DFT results

crystal; case; functional; remark; S–T gap E_singlet − E_triplet (without ZPVE) [eV]
gaseous NiCp2; name: bis(cyclopentadienyl)nickel; ωB97M-V//ωB97X-D3(BJ); the singlet is spin-contaminated, so the true gap is probably about twice this; 0.45
gaseous WOCl2; name: dichlorooxotungsten; ωB97M-V//ωB97X-D3(BJ); "the singlet is spin-contaminated, so the true gap may differ much; a ground state's spin is unsure"; 0.02
gaseous Bi(SiH3); name: (silyl)bismuth; r²SCAN-D4//ωB97X-D3(BJ); the singlet is spin-contaminated, so the true gap is probably about twice this; 0.30
gaseous Ti(SH)⁻; triplet, anion of: (sulfanyl)titanium; ωB97M-V//ωB97X-D3(BJ); the singlet is spin-contaminated, so the true gap is probably about twice this; 0.43
gaseous Si(NHtBu)⁻; triplet, anion of: (tert-butylamido)silicon; ωB97M-V//ωB97X-D3(BJ); "the singlet is spin-contaminated, so the true gap may differ much; a ground state's spin is unsure; the ion is at best metastable"; 0.01
gaseous IrO3⁻; triplet, anion of: iridium trioxide; PBE0-D3(BJ)//ωB97X-D3(BJ); the singlet is spin-contaminated, so the true gap is probably about twice this; 0.37
gaseous V(OH)4⁻; triplet, anion of: tetrahydroxovanadium; r²SCAN-D4//ωB97X-D3(BJ); the singlet is spin-contaminated, so the true gap is probably about twice this; 0.60
gaseous ZrMe2; name: dimethylzirconium; PBE0-D3(BJ)//ωB97X-D3(BJ); "the singlet is spin-contaminated, so the true gap may differ much; a ground state's spin is unsure"; 0.08
gaseous ZrCl⁺; triplet, cation of: zirconium monochloride; r²SCAN-D4//ωB97X-D3(BJ); the singlet is spin-contaminated, so the true gap is probably about twice this; 0.21
gaseous CoCp(CO); name: carbonyl(cyclopentadienyl)cobalt; r²SCAN-D4//ωB97X-D3(BJ); the singlet is spin-contaminated, so the true gap is probably about twice this; 0.49
gaseous Rh(MeCp); name: (methylcyclopentadienyl)rhodium; PBE0-D3(BJ)//ωB97X-D3(BJ); the singlet is spin-contaminated, so the true gap is probably about twice this; 0.26
gaseous MoCl3(NCMe)2⁺; triplet, cation of: bis(acetonitrile)trichloromolybdenum; PBE0-D3(BJ)//ωB97X-D3(BJ); the singlet is spin-contaminated, so the true gap is probably about twice this; 0.34
gaseous PtOF2; name: difluorooxoplatinum; r²SCAN-D4//ωB97X-D3(BJ); the singlet is spin-contaminated, so the true gap is probably about twice this; 0.02
gaseous TiCl2(OtBu)⁻; triplet, anion of: (tert-butoxo)dichlorotitanium; PBE0-D3(BJ)//ωB97X-D3(BJ); the singlet is spin-contaminated, so the true gap may differ much; 0.24
gaseous Nb(OMe)2⁻; triplet, anion of: dimethoxoniobium; r²SCAN-D4//ωB97X-D3(BJ); the singlet is spin-contaminated, so the true gap is probably about twice this; 0.07
gaseous MoH2F2; name: difluorodihydridomolybdenum; r²SCAN-D4//ωB97X-D3(BJ); "the singlet is spin-contaminated, so the true gap may differ much; a ground state's spin is unsure"; 0.22
gaseous MoSCl⁺; triplet, cation of: chlorosulfidomolybdenum; r²SCAN-D4//ωB97X-D3(BJ); the singlet is spin-contaminated, so the true gap is probably about twice this; 0.28
gaseous PtOCl⁺; triplet, cation of: chlorooxoplatinum; ωB97M-V//ωB97X-D3(BJ); the singlet is spin-contaminated, so the true gap is probably about twice this; 0.30
gaseous MoBr2(CO)2; name: dibromodicarbonylmolybdenum; B2GP-PLYP-D3(BJ)//ωB97X-D3(BJ); the singlet is spin-contaminated, so the true gap is probably about twice this; 0.17
gaseous Ti(OMe)⁻; triplet, anion of: methoxotitanium; r²SCAN-D4//ωB97X-D3(BJ); the singlet is spin-contaminated, so the true gap is probably about twice this; 0.38
gaseous WI3⁺; triplet, cation of: tungsten triiodide; PBE0-D3(BJ)//ωB97X-D3(BJ); "the singlet is spin-contaminated, so the true gap may differ much; a ground state's spin is unsure"; 0.23
gaseous Se(CF3)⁺; triplet, cation of: (trifluoromethyl)selenium; PBE0-D3(BJ)//ωB97X-D3(BJ); the singlet is spin-contaminated, so the true gap is probably about twice this; 0.43
gaseous Ga(AsH3)⁻; triplet, anion of: (arsine)gallium; ωB97M-V//ωB97X-D3(BJ); the singlet is spin-contaminated, so the true gap is probably about twice this; 0.13
gaseous Sc(MeCp); name: (methylcyclopentadienyl)scandium; ωB97M-V//ωB97X-D3(BJ); the singlet is spin-contaminated, so the true gap is probably about twice this; 0.11
gaseous Zr(OMe)⁺; triplet, cation of: methoxozirconium; B2GP-PLYP-D3(BJ)//ωB97X-D3(BJ); the singlet is spin-contaminated, so the true gap is probably about twice this; 0.22
gaseous MoHF4⁻; triplet, anion of: tetrafluorohydridomolybdenum; ωB97M-V//ωB97X-D3(BJ); the singlet is spin-contaminated, so the true gap is probably about twice this; 0.39
gaseous MoO2(acac)⁻; triplet, anion of: (acetylacetonato)dioxomolybdenum; PBE0-D3(BJ)//ωB97X-D3(BJ); "the singlet is spin-contaminated, so the true gap is probably about twice this; a ground state's spin is unsure"; 0.03
gaseous PtF2; name: platinum difluoride; PBE0-D3(BJ)//ωB97X-D3(BJ); the singlet is spin-contaminated, so the true gap is probably about twice this; 0.35
gaseous MoCl4(NCMe); name: (acetonitrile)tetrachloromolybdenum; ωB97M-V//ωB97X-D3(BJ); the singlet is spin-contaminated, so the true gap is probably about twice this; 0.33
gaseous VCl3(NMe2)⁻; triplet, anion of: trichloro(dimethylamido)vanadium; r²SCAN-D4//ωB97X-D3(BJ); the singlet is spin-contaminated, so the true gap is probably about twice this; 0.61
gaseous IrFCl2; name: dichlorofluoroiridium; r²SCAN-D4//ωB97X-D3(BJ); the singlet is spin-contaminated, so the true gap is probably about twice this; 0.28
gaseous MoH5⁻; triplet, anion of: molybdenum pentahydride; ωB97M-V//ωB97X-D3(BJ); the singlet is spin-contaminated, so the true gap is probably about twice this; 0.29